rev-vdW-DF2 run on CuNiAl3 intermetallic (Cmcm) (remark: doubtful: it includes the strain energy of another functional's geometry) finished: energy of mixing ΔE_mix (reference states: Ni2Al3 and Cu2Al3, both in space group I4/mmm) = 26.60 meV atom⁻¹